Computed values

With PBE0-D3(BJ)/SMD//B3LYP-D4, we obtain for the aqueous oxidation of the Si-Si bond of SiH(OH)-SiH2 in the ring SiH(OH)(SiH2)3 (a cluster model of amorphous silicon) by peracetic acid (3 further explicit waters, etchant at 1 mol/L, multistep oxidation) (remark: this method missed its lab check) a complexation free energy at 25 °C (reactant complex minus separated reactants) of 20.3 kJ mol⁻¹, a free energy ΔG of the reaction intermediate referenced to infinitely separated reactants (adduct, 25 °C) of 56.0 kJ mol⁻¹, a relative free energy ΔG of transition state 2 (Si–O formation with rupture of Si–Si and O–O) at 25 °C with the separated reactants taken as zero of 64.5 kJ mol⁻¹ and a relative Gibbs energy of the post-reaction complex (25 °C, separated reactants as zero) of -517.0 kJ mol⁻¹. With DLPNO-CCSD(T)/CBS//B3LYP-D4 plus ωB97M-V/SMD solvation, we obtain for HF₂⁻-mediated Ge–Si bond scission in the SiGe model cluster GeH₃-SiH₃ in water (3 further explicit waters, etchant at 1 mol/L, direct path with no adduct) (remark: this method missed its lab check) a complexation free energy at 25 °C (reactant complex minus separated reactants) of 29.2 kJ mol⁻¹, a Gibbs free energy of the transition state (Ge–F formation, Ge–Si cleavage and H transfer) relative to the separated reactants at 25 °C of 175.9 kJ mol⁻¹ and a relative Gibbs energy of the post-reaction complex (25 °C, separated reactants as zero) of 27.0 kJ mol⁻¹. Calculations on the ring opening of SiF₂O(SiH₂O), a cluster model of strained SiO₂, by HF₂⁻ in aqueous solution at the Si–O bond of SiF₂-O (3 further explicit waters, etchant at 1 mol/L, associative path) with DLPNO-CCSD(T)/CBS//B3LYP-D4 plus ωB97M-V/SMD solvation (remark: this method missed its lab check) yield a complexation free energy at 25 °C (reactant complex minus separated reactants) of 26.8 kJ mol⁻¹, a relative Gibbs energy of intermediate 1 (adduct, 25 °C, separated reactants = 0) of -26.3 kJ mol⁻¹, a free energy of the second transition state (2 hydrogen transfers) with respect to the isolated reactants at 25 °C of -22.0 kJ mol⁻¹, a relative Gibbs energy of the adduct INT2 (25 °C, separated reactants as zero) of -47.0 kJ mol⁻¹, a Gibbs energy of the third transition state relative to the separated reactants (Si-F forms, Si-O breaks and 4 H transfers, 25 °C) of -2.8 kJ/mol and a relative Gibbs energy of the post-reaction complex (25 °C, separated reactants as zero) of -147.5 kJ mol⁻¹. Calculations on Si–O bond cleavage in Si(OH)₃-OSiH₃ (a cluster model of SiO₂) by HF in aqueous solution (6 further explicit waters, etchant at 1 mol/L, associative path) with PBE0-D3(BJ)/SMD//B3LYP-D4 (remark: this method missed its lab check) yield a complexation free energy at 25 °C (reactant complex minus separated reactants) of 12.5 kJ mol⁻¹, a ΔG_TS1 relative to the sum of the isolated reactants (Si–F bond making, T = 25 °C) of 59.6 kJ mol⁻¹, a relative Gibbs energy of intermediate 1 (adduct, 25 °C, separated reactants = 0) of 40.6 kJ mol⁻¹, a Gibbs free energy of the second transition state (H transfer) relative to the separated reactants at 25 °C of 41.8 kJ mol⁻¹, a relative Gibbs energy of the adduct INT2 (25 °C, separated reactants as zero) of 44.3 kJ mol⁻¹ and a relative Gibbs energy of the post-reaction complex (25 °C, separated reactants as zero) of 9.7 kJ mol⁻¹. With PBE0-D3(BJ)/SMD//B3LYP-D4, we obtain for the aqueous cleavage of the Si-O bond of Si(OSi(OH)3)(OH)2-OSi(OH)3 (a cluster model of SiO2) by water (3 further explicit waters, in pure water, associative path) (remark: this method missed its lab check) a complexation free energy at 25 °C (reactant complex minus separated reactants) of -13.0 kJ mol⁻¹, a relative Gibbs energy of intermediate 1 (adduct, 25 °C, separated reactants = 0) of 72.8 kJ mol⁻¹, a relative Gibbs energy of the adduct INT2 (25 °C, separated reactants as zero) of 70.7 kJ mol⁻¹ and a relative Gibbs energy of the post-reaction complex (25 °C, separated reactants as zero) of 6.4 kJ mol⁻¹. With ωB97M-V/SMD//B3LYP-D4, we obtain for the aqueous cleavage of the In-O bond of In(OH)2(H2O)-OGa(OH)2(H2O) (a cluster model of an oxide of In, Ga, Zn or Sn, such as IGZO or ITO) by H2O2 (keeping its O-O bond) (3 further explicit waters, etchant at 1 mol/L, a path on which the metal first binds the new group) (remark: this method missed its lab check; includes the metal's uptake of water; the metal may hold too few waters; forms with a further bridge, which can be much lower, were left out) a complexation free energy at 25 °C (reactant complex minus separated reactants) of -36.6 kJ mol⁻¹, a ΔG_TS1 relative to the sum of the isolated reactants (In–O bond making, T = 25 °C) of -24.9 kJ mol⁻¹, a Gibbs energy change at 25 °C from the separated reactants to the first intermediate (bond uncleaved, metal bearing a new group other than water) of -38.9 kJ mol⁻¹, a free energy of the second transition state (2 hydrogen transfers) with respect to the isolated reactants at 25 °C of -21.1 kJ mol⁻¹, a free energy of intermediate 2, with the bond unbroken and a new non-aqua ligand on the metal centre, relative to the isolated reactants at 25 °C of -42.9 kJ mol⁻¹ and a free energy of the third transition state (In-O bond breaking) with respect to the isolated reactants at 25 °C of 0.5 kJ mol⁻¹. Calculations on Si-Cl bond scission by NH₃ in the halogen-etched Si model cluster Si(SiH₃)₃-Cl in water (3 further explicit waters, etchant at 1 mol/L, associative path) with LC-ωPBE-D3(BJ)/SMD//B3LYP-D4 (remark: this method missed its lab check) yield a complexation free energy at 25 °C (reactant complex minus separated reactants) of 25.4 kJ mol⁻¹, a ΔG_TS1 relative to the sum of the isolated reactants (Si–N bond making, T = 25 °C) of 40.2 kJ mol⁻¹ and a free energy ΔG of the reaction intermediate referenced to infinitely separated reactants (adduct, 25 °C) of 4.6 kJ mol⁻¹. With LC-ωPBE-D3(BJ)/SMD//B3LYP-D4, we obtain for the aqueous cleavage of the Si-O bond of Si(OSiH3)3-OH (a cluster model of SiO2) by H2PO4⁻ (3 further explicit waters, etchant at 1 mol/L, associative path) (remark: this method missed its lab check) a complexation free energy at 25 °C (reactant complex minus separated reactants) of 12.1 kJ mol⁻¹, a ΔG_TS1 relative to the sum of the isolated reactants (Si–O bond making, T = 25 °C) of 46.1 kJ mol⁻¹, a free energy ΔG of the reaction intermediate referenced to infinitely separated reactants (adduct, 25 °C) of 34.1 kJ mol⁻¹, a free energy of the second transition state (Si–O bond breaking and hydrogen transfer) with respect to the isolated reactants at 25 °C of 46.7 kJ mol⁻¹ and a relative Gibbs energy of the post-reaction complex (25 °C, separated reactants as zero) of 8.0 kJ mol⁻¹. Calculations on Si–O bond cleavage in SiH₂(OH)–OSiH₃ (HSQ cluster model) by H₃PO₄ in aqueous solution (3 further explicit waters, etchant at 1 mol/L, associative path) with PBE0-D3(BJ)/SMD//B3LYP-D4 (remark: this method missed its lab check) yield a complexation free energy at 25 °C (reactant complex minus separated reactants) of 15.1 kJ mol⁻¹, a ΔG_TS1 relative to the sum of the isolated reactants (Si–O bond making, T = 25 °C) of 64.1 kJ mol⁻¹, a free energy ΔG of the reaction intermediate referenced to infinitely separated reactants (adduct, 25 °C) of 57.5 kJ mol⁻¹, a free energy of the second transition state (Si–O bond breaking and hydrogen transfer) with respect to the isolated reactants at 25 °C of 57.3 kJ mol⁻¹ and a relative Gibbs energy of the post-reaction complex (25 °C, separated reactants as zero) of 28.7 kJ mol⁻¹. With LC-ωPBE-D3(BJ)/SMD//B3LYP-D4, we obtain for the aqueous cleavage of the Ga-O bond of Ga(OH)2(H2O)-OSn(OH)3 (a cluster model of an oxide of In, Ga, Zn or Sn, such as IGZO or ITO) by HF2⁻ (3 further explicit waters, etchant at 1 mol/L, a path on which the metal first binds the new group) (remark: this method missed its lab check; includes the metal's uptake of water; the metal may hold too few waters; forms with a further bridge, which can be much lower, were left out) a complexation free energy at 25 °C (reactant complex minus separated reactants) of -58.6 kJ mol⁻¹, a G_rel of the Ga–F bond-forming, H-transfer transition state TS1 (25 °C, zero at separated reactants) of -49.7 kJ mol⁻¹, a ΔG(INT) relative to isolated reactants (bond unbroken, new metal-bound group other than H₂O, T = 25 °C) of -70.7 kJ mol⁻¹, a relative free energy of TS2 at 25 °C (Ga-O cleavage, separated reactants taken as zero) of -51.9 kJ mol⁻¹ and a relative Gibbs energy of the post-reaction complex (25 °C, separated reactants as zero) of -77.7 kJ mol⁻¹. Calculations on the rupture of the Si–N linkage of the SiF₂-NH moiety in a ring-shaped silicon nitride model cluster, SiF₂NH(SiH₂NH)₂, by the HF₂⁻ ion in water (3 further explicit waters, etchant at 1 mol/L, associative path) with LC-ωPBE-D3(BJ)/SMD//B3LYP-D4 (remark: this method missed its lab check) yield a complexation free energy at 25 °C (reactant complex minus separated reactants) of 30.8 kJ mol⁻¹, a G_rel of the Si–F bond-forming, H-transfer transition state TS1 (25 °C, zero at separated reactants) of 52.1 kJ mol⁻¹, a relative Gibbs energy of intermediate 1 (adduct, 25 °C, separated reactants = 0) of 22.0 kJ mol⁻¹, a Gibbs free energy ΔG at 25 °C of the second transition state, in which the Si–O bond forms and hydrogen is transferred, referenced to infinitely separated reactants of 66.9 kJ mol⁻¹, a relative Gibbs energy of the adduct INT2 (25 °C, separated reactants as zero) of -1.8 kJ mol⁻¹ and a relative Gibbs energy of TS3 (Si-N scission and H transfer, 25 °C, separated reactants = 0) of 17.0 kJ mol⁻¹. With ωB97M-V/C-PCM//B3LYP-D4, we obtain for the aqueous cleavage of the Si-N bond of SiCl(OH)2-NHSiH3 (a cluster model of nitride with leftover Cl) by OH⁻ (3 further explicit waters, etchant at 1 mol/L, associative path) (remark: this method missed its lab check) a complexation free energy at 25 °C (reactant complex minus separated reactants) of -26.7 kJ mol⁻¹, a G_rel of the Si–O bond-forming, H-transfer transition state TS1 (25 °C, zero at separated reactants) of 32.0 kJ mol⁻¹, a free energy ΔG of the reaction intermediate referenced to infinitely separated reactants (adduct, 25 °C) of -35.4 kJ mol⁻¹, a G(TS2) − ΣG(isolated reactants) for Si–N bond breaking with 2 H transfers at 25 °C of 42.1 kJ mol⁻¹ and a relative Gibbs energy of the post-reaction complex (25 °C, separated reactants as zero) of -57.0 kJ mol⁻¹. With PBE0-D3(BJ)/SMD//B3LYP-D4, we obtain for NH₂O⁻-mediated Si–O bond scission in the SiO₂ model cluster Si(OSiH₃)(OH)₂-OSiH₃ in water (3 further explicit waters, etchant at 1 mol/L, associative path) (remark: this method missed its lab check) a complexation free energy at 25 °C (reactant complex minus separated reactants) of -30.0 kJ mol⁻¹, a ΔG_TS1 relative to the sum of the isolated reactants (Si–O bond making, T = 25 °C) of 25.4 kJ mol⁻¹, a free energy ΔG of the reaction intermediate referenced to infinitely separated reactants (adduct, 25 °C) of 3.1 kJ mol⁻¹, a relative free energy of TS2 at 25 °C (Si-O cleavage, separated reactants taken as zero) of 36.2 kJ mol⁻¹ and a relative Gibbs energy of the post-reaction complex (25 °C, separated reactants as zero) of -14.0 kJ mol⁻¹. Calculations on Nb–O bond cleavage in NbO(OH)₂-ONbO(OH)₂ (a cluster model of Nb₂O₅) by H₃PO₄ in aqueous solution (3 further explicit waters, etchant at 1 mol/L, a path on which the metal first binds the new group) with PBE0-D3(BJ)/SMD//B3LYP-D4 (remark: this method missed its lab check; includes the metal's uptake of water; the metal may hold too few waters; forms with a further bridge, which can be much lower, were left out) yield a complexation free energy at 25 °C (reactant complex minus separated reactants) of -4.0 kJ mol⁻¹, a ΔG_TS1 relative to the sum of the isolated reactants (Nb–O bond making, T = 25 °C) of 4.5 kJ mol⁻¹, a Gibbs energy change at 25 °C from the separated reactants to the first intermediate (bond uncleaved, metal bearing a new group other than water) of -3.7 kJ mol⁻¹, a free energy of intermediate 2, with the bond unbroken and a new non-aqua ligand on the metal centre, relative to the isolated reactants at 25 °C of -44.3 kJ mol⁻¹, a free energy of the third transition state (2 hydrogen transfers) relative to the isolated reactants at 25 °C of -17.9 kJ mol⁻¹ and a Gibbs energy ΔG at 25 °C of the third intermediate referenced to the separated reactants (uncleaved bond, new ligand other than water at the metal centre) of -13.8 kJ mol⁻¹. With DLPNO-CCSD(T)/CBS//B3LYP-D4 plus ωB97M-V/SMD solvation, we obtain for the aqueous cleavage of the Si-Br bond of SiH2(SiH3)-Br (a cluster model of silicon after a halogen's etch) by HF2⁻ (3 further explicit waters, etchant at 1 mol/L, associative path) (remark: this method missed its lab check) a complexation free energy at 25 °C (reactant complex minus separated reactants) of 35.0 kJ mol⁻¹, a free energy ΔG of the reaction intermediate referenced to infinitely separated reactants (adduct, 25 °C) of -25.4 kJ mol⁻¹, a Gibbs energy of the second transition state relative to the separated reactants (Si-O forms and Si-Br breaks, 25 °C) of -5.2 kJ/mol and a relative Gibbs energy of the post-reaction complex (25 °C, separated reactants as zero) of -37.7 kJ mol⁻¹. Calculations on Si–Ge bond cleavage in SiH(SiH₃)₂-GeH₃ (a cluster model of SiGe) by HF in aqueous solution (3 further explicit waters, etchant at 1 mol/L, associative path) with ωB97M-V/C-PCM//B3LYP-D4 (remark: this method missed its lab check) yield a complexation free energy at 25 °C (reactant complex minus separated reactants) of 44.5 kJ mol⁻¹, a relative Gibbs energy of intermediate 1 (adduct, 25 °C, separated reactants = 0) of 92.3 kJ mol⁻¹, a G_rel of intermediate 2 after bond scission and attachment of a new group to the center (25 °C, reference: separated reactants) of 123.6 kJ mol⁻¹ and a relative Gibbs energy of the post-reaction complex (25 °C, separated reactants as zero) of -26.7 kJ mol⁻¹. With ωB97M-V/C-PCM//B3LYP-D4, we obtain for the cleavage of the Si-N bond in SiF₃-N(SiH₃)₂ (Si3N4 cluster model) by aqueous F⁻ in the presence of NH₄⁺ (3 further explicit waters, etchant at 1 mol/L, its parts already together, associative path) (remark: this method missed its lab check) a complexation free energy at 25 °C (reactant complex minus separated reactants) of 35.6 kJ mol⁻¹, a relative Gibbs energy of intermediate 1 (adduct, 25 °C, separated reactants = 0) of -31.5 kJ mol⁻¹, a Gibbs energy of the Si–O bond-forming transition state (TS2) at 25 °C measured from the reactants at infinite separation of -5.7 kJ mol⁻¹, a relative Gibbs energy of the adduct INT2 (25 °C, separated reactants as zero) of -10.1 kJ mol⁻¹, a free energy of the H-transfer transition state TS3 relative to the isolated reactants at 25 °C of 8.8 kJ mol⁻¹ and a Gibbs free energy of the third intermediate (adduct) relative to the separated reactants at 25 °C of -5.1 kJ mol⁻¹. With PBE0-D3(BJ)/SMD//B3LYP-D4, we obtain for Ge-O scission by HF (aqueous, Ge cluster model GeH(GeH₃)₂-OH) (3 further explicit waters, etchant at 1 mol/L, associative path) (remark: this method missed its lab check) a complexation free energy at 25 °C (reactant complex minus separated reactants) of 12.1 kJ mol⁻¹, a free energy of TS1 with respect to the isolated reactants at 25 °C (Ge–F formation with 4 H transfers) of 64.8 kJ mol⁻¹, a free energy ΔG of the reaction intermediate referenced to infinitely separated reactants (adduct, 25 °C) of 16.0 kJ mol⁻¹ and a relative Gibbs energy of the post-reaction complex (25 °C, separated reactants as zero) of 17.3 kJ mol⁻¹. With DLPNO-CCSD(T)/CBS//B3LYP-D4 plus ωB97M-V/SMD solvation, we obtain for the aqueous cleavage of the Si-Si bond of SiH3-SiH3 (a cluster model of silicon) by HO2⁻ (keeping its O-O bond) (3 further explicit waters, etchant at 1 mol/L, associative path) (remark: this method missed its lab check) a complexation free energy at 25 °C (reactant complex minus separated reactants) of 30.2 kJ mol⁻¹, a ΔG_TS1 relative to the sum of the isolated reactants (Si–O bond making, T = 25 °C) of 32.4 kJ mol⁻¹, a relative Gibbs energy of intermediate 1 (adduct, 25 °C, separated reactants = 0) of 24.4 kJ mol⁻¹, a G_rel of intermediate 2 after bond scission and attachment of a new group to the center (25 °C, reference: separated reactants) of 48.6 kJ mol⁻¹, a free energy of the third transition state (2 hydrogen transfers) relative to the isolated reactants at 25 °C of 68.2 kJ mol⁻¹ and a relative Gibbs energy of the post-reaction complex (25 °C, separated reactants as zero) of -61.6 kJ mol⁻¹. With ωB97M-V/SMD//B3LYP-D4, we obtain for aqueous B-O scission with F⁻ as the etching species (B(OH)₂-OB(OH)₂ cluster for B₂O₃) (3 further explicit waters, etchant at 1 mol/L, associative path) (remark: this method missed its lab check) a complexation free energy at 25 °C (reactant complex minus separated reactants) of 12.7 kJ mol⁻¹, a ΔG_TS1 relative to the sum of the isolated reactants (B–F bond making, T = 25 °C) of 30.4 kJ mol⁻¹, a free energy ΔG of the reaction intermediate referenced to infinitely separated reactants (adduct, 25 °C) of 5.4 kJ mol⁻¹, a relative free energy of TS2 at 25 °C (B-O cleavage, separated reactants taken as zero) of 67.7 kJ mol⁻¹ and a relative Gibbs energy of the post-reaction complex (25 °C, separated reactants as zero) of 5.5 kJ mol⁻¹. Calculations on neutral Ge–Si bond hydrolysis in Ge(SiH₃)₂(OH)–SiH₃ (SiGe cluster model) in water (3 further explicit waters, in pure water, direct path with no adduct) with ωB97M-V/C-PCM//B3LYP-D4 (remark: this method missed its lab check) yield a complexation free energy at 25 °C (reactant complex minus separated reactants) of 14.0 kJ mol⁻¹, a Gibbs free energy of the transition state (Ge–O formation, Ge–Si cleavage and H transfer) relative to the separated reactants at 25 °C of 170.7 kJ mol⁻¹ and a relative Gibbs energy of the post-reaction complex (25 °C, separated reactants as zero) of 2.4 kJ mol⁻¹. With r²SCAN-D4/SMD//B3LYP-D4, we obtain for the aqueous cleavage of the Si-O bond of Si(SiH3)3-OH (a cluster model of silicon) by F⁻ (3 further explicit waters, etchant at 1 mol/L, associative path) (remark: this method missed its lab check) a complexation free energy at 25 °C (reactant complex minus separated reactants) of 13.4 kJ mol⁻¹, a ΔG_TS1 relative to the sum of the isolated reactants (Si–F bond making, T = 25 °C) of 45.1 kJ mol⁻¹, a free energy ΔG of the reaction intermediate referenced to infinitely separated reactants (adduct, 25 °C) of 42.0 kJ mol⁻¹, a G(TS2) − ΣG(isolated reactants) for Si–O bond breaking with 2 H transfers at 25 °C of 72.3 kJ mol⁻¹ and a relative Gibbs energy of the post-reaction complex (25 °C, separated reactants as zero) of 43.3 kJ mol⁻¹. With LC-ωPBE-D3(BJ)/SMD//B3LYP-D4, we obtain for HF₂⁻-mediated Hf–O bond scission in the HfO₂ model cluster Hf(OH)₃-OHf(OH)₃ in water (2 further explicit waters, etchant at 1 mol/L, a path on which the metal first binds the new group) (remark: this method missed its lab check; includes the metal's uptake of water; the metal may hold too few waters; forms with a further bridge, which can be much lower, were left out) a complexation free energy at 25 °C (reactant complex minus separated reactants) of -33.6 kJ mol⁻¹, a ΔG_TS1 relative to the sum of the isolated reactants (Hf–F bond making, T = 25 °C) of -19.9 kJ mol⁻¹, a Gibbs energy change at 25 °C from the separated reactants to the first intermediate (bond uncleaved, metal bearing a new group other than water) of -98.6 kJ mol⁻¹, a Gibbs free energy of the second transition state (H transfer) relative to the separated reactants at 25 °C of -84.3 kJ mol⁻¹, a free energy of intermediate 2, with the bond unbroken and a new non-aqua ligand on the metal centre, relative to the isolated reactants at 25 °C of -107.9 kJ mol⁻¹ and a TS3 free energy referenced to the free reactants (Hf-F bond making, 25 °C) of -87.4 kJ mol⁻¹. With ωB97M-V/SMD//B3LYP-D4, we obtain for the aqueous cleavage of the Si-O bond of Si(OSiH3)(OH)2-OSiH3 (a cluster model of SiO2) by HF with HCl (3 further explicit waters, etchant at 1 mol/L, its parts already together, associative path) (remark: this method missed its lab check) a complexation free energy at 25 °C (reactant complex minus separated reactants) of 14.5 kJ mol⁻¹, a free energy of TS1 with respect to the isolated reactants at 25 °C (Si–F formation with 3 H transfers) of 58.9 kJ mol⁻¹, a relative Gibbs energy of intermediate 1 (adduct, 25 °C, separated reactants = 0) of 20.9 kJ mol⁻¹, a relative Gibbs energy of the adduct INT2 (25 °C, separated reactants as zero) of 38.9 kJ mol⁻¹, a Gibbs free energy of the third intermediate (adduct) relative to the separated reactants at 25 °C of 34.4 kJ mol⁻¹ and a TS4 Gibbs energy ΔG referenced to the separate reactants at 25 °C (Si–O bond rupture) of 35.0 kJ mol⁻¹.